Simulation summary

Crystal  Symmetry  Case  Functional  Remark  Result
amorphous SiO2 with 4.1 OH per nm²  -  reaction O-[C6H15Si]* + Ru(EtCp)2 → O-Ru(EtCp)* + [C6H15Si]EtCp (Ru(EtCp)2 = bis(ethylcyclopentadienyl)ruthenium) at a full inhibitor layer of butyl(dimethylamino)dimethylsilane (bound by SiMe2(nBu)(NMe2) + H* → SiC6H15* + C2H7N; 2.1 per nm²), less one molecule per cell,, 1.45 nm² cell  r2SCAN+rVV10  not checked against measurements; one patch of a glass that a learned potential made; the slab has a lower form  reaction energy (from the separated reactants to the adsorbed products) 2.36 eV; reaction energy (from the separated reactants to the separated products) 3.42 eV
O vacancy near the interface of monoclinic ZrO₂(001) on amorphous SiO₂  -  interface 1, 1.5 Å deep in monoclinic ZrO₂, 3 bonds to Zr  HSE06  one site in one model; this method missed its lab check  vertical level above valence band of monoclinic ZrO2 (charge +1 to 0) 4.94 eV; relaxation energy after the vertical transition (charge +1 to 0) 0.93 eV; vertical level above valence band of monoclinic ZrO2 (charge 0 to +1) 3.03 eV; relaxation energy after the vertical transition (charge 0 to +1) 0.98 eV; mass-weighted displacement ΔQ between the charge states (+1/0) 2.6 amu^½ Å
hydroxylated monoclinic ZrO₂ (1̄11) surface with a bridging OH density of 4.5 nm⁻²  -  reaction O-H* + Ru(tmm)(CO)3 → O-Ru(CO)3(tmm·H)* (Ru(tmm)(CO)3 = tricarbonyl(trimethylenemethane)ruthenium) at a full inhibitor layer of aniline (bound by aniline + OH* → C6H6N* + H2O; 2.3 per nm²), less one molecule per cell,, 1.33 nm² supercell, gas pressure 10 Pa  transition-state theory on rev-vdW-DF2//r2SCAN+rVV10  not checked against measurements; other bonds change too; with estimated vibrations  log10 of the rate constant of the reaction from the adsorbed state in s⁻¹ (250 °C) 1.3
wurtzite ZnO with Sc on 4.17% of the cation sites and compensating vacancies on 2.08% of the cation sites  -  stress-free, one quasi-random Zn45Sc2O48 cell, single domain  HSE06  not checked against measurements  piezoelectric constant e31 -0.49 C/m²; piezoelectric constant e15 -0.41 C/m²; piezoelectric constant e31,f of a clamped film -1.35 C/m²
*Al(CH₃)₂Cl + *CuCl → *Al(CH₃)₂Cl₂ + *Cu on Al-terminated θ-phase CuAl₂(001)  -  -  harmonic transition-state theory on RPBE//rev-vdW-DF2  the surface itself rearranges; further bonds break past the saddle  log10 of the backward rate constant in s⁻¹ (300 °C, per site at unit coverages) 7.8
silicon dangling bond (three carbon neighbors) with added fluorine near the interface between SiO₂ and the polar faces of 4H-SiC (model 3)  -  4H-SiC(0001) Si-face/SiO₂, interface no. 1, 0.7 Å on the semiconductor side  HSE06  one site in one model  net spin moment (charge state 0) 0.00 μB; length of the F atom's shortest bond, to Si (charge state 0) 1.6 Å; intrinsic atomic orbital (IAO) charge of the F atom (charge state 0) -0.54 e
isolated Hf atom on defective free-standing ML 1H-MoSe₂ (one V_Se, upper Se sublayer)  -  -  HSE06+rVV10 on r2SCAN+rVV10 geometries  the same calculation in r2SCAN+rVV10 missed its lab check  binding energy (at its deepest site, against the free atom, positive if bound) 7.21 eV; energy relative to an adatom on the pristine sheet (at its deepest site) -5.00 eV
amorphous InGaZnO₄ with a low mass density of 5.24 g cm⁻³  -  In atom (bonded to 6 O; 3.85 Å from the defect) at an O vacancy holding two H (charge +2; as one H on metal and a hydroxyl; the missing O was bonded to 2 Ga and 1 Zn; nearest metals Ga at 1.8 Å, Zn at 2.0 Å, Ga at 2.7 Å, Zn at 3.1 Å and Zn at 3.6 Å)  r²SCAN  not checked against measurements; a learned potential made the glass; without the cell's charged background, about 0.2 eV higher per unit of positive charge; with the core hole its sign may differ  initial-state In 1s binding-energy shift (relative to its element's mean in the defect-free film) 0.01 eV; initial-state In 1s binding-energy shift (relative to the same atom without the defect) 0.11 eV
BN  F-43m  As on N's site, charge +2  r2SCAN + T-matrix  not checked against measurements; the defect's scattering is probably a little low; a weak resonance can come from the cell's size; rough, as its electronic state depends on the k-points; the force constants are rough  resonant phonon-scattering frequency 6.6 THz
bare Ru(0001)  -  N atom (in C6H14NSi; bonded to 2 C and Si) of reacted SiH3(NiPr2) (split into C6H14NSi (on Ru) and 3 × H (on Ru)), coverage 0.99 per nm²  r2SCAN ΔSCF on r2SCAN+rVV10 geometries  its lab check passed, but had no case like this; other products may be lower  core-level N 1s binding energy (from the Fermi level, calibrated to one measured line) 397.78 eV
single Ir atom on freestanding pristine monolayer GaSe  -  in its adsorbed configuration  r2SCAN+rVV10  this method missed its lab check  distance from the sheet's mid-plane 4.00 Å
bixbyite In₂O₃  #206  Mg incorporated on the In sublattice, charge 0, spin 1/2, on the In site with 6 O at a mean 2.19 Å, about C2 symmetry, nucleus: In with 6 O at 2.12 to 2.24 Å, 4.99 Å from the atom with the most spin, mean of 2 alike  r2SCAN on HSE06 geometries  a lower, rearranged state exists  quadrupole coupling eQVzz/h of ¹¹⁵In -119 MHz; net spin on the atom (in its Voronoi cell) 0.000 electrons
gaseous VCl3(NMe2)⁺  -  singlet, cation of: trichloro(dimethylamido)vanadium  ωB97X-D3(BJ)  -  Hirshfeld charge on the V atom 0.46 e; least positive Hirshfeld charge on one Cl atom 0.03 e; most positive Hirshfeld charge on one Cl atom 0.08 e; Hirshfeld charge on the dimethylamido ligand 0.41 e
tetragonal (P42/nmc) Hf0.5Zr0.5O2  -  clamped to the polar phase's (101) plane at +3% biaxial strain, in its own lowest orientation, one quasi-random Hf16Zr16O64 cell  r²SCAN  not checked against measurements; the tetragonal cell is distorted, and is tetragonal only on average  mean optical permittivity 4.81
S vacancy near the a-SiO₂/monolayer-MoS₂ interface  -  1.5 Å into the monolayer MoS2 from interface 1, total charge 0, reaction: the S vacancy + H2 → 2 H on its cations  r2SCAN+rVV10  one path at one site in one model; a lower spin state wasn't relaxed; only H's modes are counted; not checked against measurements  zero-point correction to the forward barrier (with hydrogen) 0.054 eV; zero-point correction to the forward barrier (with deuterium) 0.038 eV; zero-point correction to the reverse barrier (with hydrogen) -0.017 eV; zero-point correction to the reverse barrier (with deuterium) -0.012 eV; zero-point correction to the reaction energy (with hydrogen) 0.071 eV; zero-point correction to the reaction energy (with deuterium) 0.050 eV
TiN(111) terminated by a full O overlayer where the next N plane would sit, with one H per three O  -  tetrakis(dimethylamido)hafnium adsorbed on a full inhibitor layer of trimethoxy(propyl)silane (bound by Si(nPr)(OMe)3 + H* → SiC5H13O2* + CH4O; 1.8 per nm²), less one molecule per cell,, 1.62 nm² supercell, gas pressure 10 Pa  transition-state theory on r2SCAN+rVV10  not checked against measurements; with estimated vibrations  log10 of the equilibrium fractional coverage by the intact molecule, ignoring reactions (250 °C) -6.2